1. VTiC2 (R-3m), (10-14) face: DFT (PBEsol) E_vac − EF 4.2 eV